First-principles data

NaCl-type tin arsenide / PET-MAD-S 1.6 (machine-learned potential) / compression modulus 69 GPa
Hg2SSe (P63mc) / DFT (PBE) / compression modulus 46 GPa